DFT (r2SCAN) run on monoclinic CuYTe₂ in P2/m finished: volumetric mass density = 6.04 g/cm³, energy above the convex hull of competing phases = 25 meV/atom, E_coh = 4.20 eV per atom
r2SCAN+rVV10 run on trigonal Pd₂BiTe₃ in P-3m1 finished: rigidity modulus = 23 GPa, Young's modulus = 62 GPa
r2SCAN+U run on monoclinic MnAgAs₂O₇ in P2₁/c (remark: the magnetic order is undecided) finished: magnetic moment = 0.0 μ_B/atom
DFT (r2SCAN) run on orthorhombic Au₇NaRb₂ in Cmmm finished: rigidity modulus = 13 GPa, Young's modulus = 36 GPa
DFT (r2SCAN) run on orthorhombic Ni₂PrCaO₆ in Pmn2₁ (remark: 4f moments left out) finished: magnetic moment = 0.1 μ_B/atom
DFT (r2SCAN) run on MnFeGa2 in P4/mmm finished: max. atomic moment = 3.35 μB, net magnetization = 0.16 T, magnitude of the spin polarisation P at the Fermi energy = 2 %, E(lowest non-FM order) − E(FM) = -93 meV per magnetic atom
DFT (r2SCAN) run on cubic Cs₃OCl in Pm-3m finished: volumetric mass density = 3.97 g/cm³, energy above the convex hull of competing phases = 91 meV/atom, E_coh = 2.74 eV per atom
DFT (r2SCAN) run on orthorhombic AuPd₂Ti₂ in Cmcm finished: ΔHf = -0.6 eV per atom